Simulation summary

[TPSS] rock-salt CdO, 6 GPa (remark: doubtful): DOS within ~0.2 eV of EF = 0.037 states/eV per atom
[DFT-PBEsol] RuNb3CN2 (#107): DOS within ~0.2 eV of EF = 0.573 states/eV per atom
[DFT-PBEsol] Al4CuNi3 (#166): DOS within ~0.2 eV of EF = 0.335 states/eV per atom
[revPBE] VGaCGe (#156), 4.5 GPa: DOS within ~0.2 eV of EF = 0.572 states/eV per atom, spin polarisation of the electronic states near the Fermi level = 9.21 %